{"compound": "GaSc5Sn3", "space_group": "P6_3/mcm", "method": "DFT (r2SCAN)", "average volume of scandium atoms by Bader partitioning [Å³]": 12.8, "average volume of gallium atoms by Bader partitioning [Å³]": 24.2, "average volume of tin atoms by Bader partitioning [Å³]": 36.6}
{"compound": "F2O3Sr2Ti", "space_group": "P4/nmm", "method": "DFT (r2SCAN)", "average volume of strontium atoms by Bader partitioning [Å³]": 16.4, "average volume of titanium atoms by Bader partitioning [Å³]": 7.4, "average volume of oxygen atoms by Bader partitioning [Å³]": 14.5, "average volume of fluorine atoms by Bader partitioning [Å³]": 14.1}
{"compound": "SrAu6Ge2", "space_group": "P4/mmm", "method": "DFT (r2SCAN)", "average volume of strontium atoms by Bader partitioning [Å³]": 18.5, "average volume of gold atoms by Bader partitioning [Å³]": 20.6, "average volume of germanium atoms by Bader partitioning [Å³]": 18.1}
{"compound": "Pd8Sb2Si", "space_group": "C2/m", "method": "DFT (r2SCAN)", "average volume of palladium atoms by Bader partitioning [Å³]": 16.6, "average volume of silicon atoms by Bader partitioning [Å³]": 10.2, "average volume of antimony atoms by Bader partitioning [Å³]": 17.1}
{"compound": "AuPdPtV", "space_group": "P4mm", "method": "DFT (r2SCAN)", "average volume of vanadium atoms by Bader partitioning [Å³]": 9.7, "average volume of palladium atoms by Bader partitioning [Å³]": 16.6, "average volume of platinum atoms by Bader partitioning [Å³]": 17.8, "average volume of gold atoms by Bader partitioning [Å³]": 17.4}
{"compound": "LiSrPuBr6", "space_group": "P-31c", "method": "r²SCAN+U", "average volume of lithium atoms by Bader partitioning [Å³]": 4.0, "average volume of strontium atoms by Bader partitioning [Å³]": 20.2, "average volume of plutonium atoms by Bader partitioning [Å³]": 21.5, "average volume of bromine atoms by Bader partitioning [Å³]": 41.7}
{"compound": "GaGeNi4", "space_group": "Pmc2_1", "method": "DFT (r2SCAN)", "average volume of nickel atoms by Bader partitioning [Å³]": 11.2, "average volume of gallium atoms by Bader partitioning [Å³]": 11.3, "average volume of germanium atoms by Bader partitioning [Å³]": 12.6}
{"compound": "Ti8CN2", "space_group": "C2/m", "method": "DFT (r2SCAN)", "average volume of titanium atoms by Bader partitioning [Å³]": 14.0, "average volume of carbon atoms by Bader partitioning [Å³]": 14.7, "average volume of nitrogen atoms by Bader partitioning [Å³]": 11.7}
{"compound": "Cu2PtTi", "space_group": "P2_1/m", "method": "DFT (r2SCAN)", "average volume of titanium atoms by Bader partitioning [Å³]": 9.3, "average volume of platinum atoms by Bader partitioning [Å³]": 19.3, "average volume of copper atoms by Bader partitioning [Å³]": 12.9}
{"compound": "Cu2GeS4Sr", "space_group": "I-42m", "method": "DFT (r2SCAN)", "average volume of strontium atoms by Bader partitioning [Å³]": 18.7, "average volume of copper atoms by Bader partitioning [Å³]": 15.2, "average volume of germanium atoms by Bader partitioning [Å³]": 12.3, "average volume of sulfur atoms by Bader partitioning [Å³]": 25.4}
{"compound": "CoBi3", "space_group": "P21/c", "method": "r²SCAN+rVV10", "average volume of cobalt atoms by Bader partitioning [Å³]": 12.9, "average volume of bismuth atoms by Bader partitioning [Å³]": 30.7}
{"compound": "Cu4Ni15V", "space_group": "P4/mmm", "method": "DFT (r2SCAN)", "average volume of vanadium atoms by Bader partitioning [Å³]": 8.9, "average volume of nickel atoms by Bader partitioning [Å³]": 10.9, "average volume of copper atoms by Bader partitioning [Å³]": 10.5}